Computed values

trigonal lithium metaniobate
functional: HSE06
lattice contribution to the a-axis thermal conductivity at 300 K (HSE06 + BTE): 3.57 W/mK
b-axis lattice thermal conductivity at 300 K (HSE06, phonon BTE): 3.57 W/mK
c-axis lattice thermal conductivity at 300 K from the Boltzmann transport equation with HSE06: 4.95 W/mK
MFP below which phonons contribute 50% of κ<sub>lat</sub> at 300 K (HSE06, BTE): 10.6 nm
isotropic average of κ<sub>l</sub> at 300 K in the absence of isotopic disorder (HSE06 Boltzmann transport calculation): 4.04 W/mK
4ph share of the total scattering rate of heat-carrying phonons at 300 K (HSE06 phonon BTE): 8.0 %
experiment: thermal conductivity 4.5 W/(m K) (single crystal, in the basal plane, 300 K), thermal conductivity 4.4 W/(m K) (single crystal, along c, 300 K)